Calculated properties

Compound & Symmetry & Case & Method & Theoretical smallest direct gap [eV] \\
\hline
ScYAl$_2$O$_6$ & P-3m1 & at 5 gigapascals & PBEsol & 4.161 \\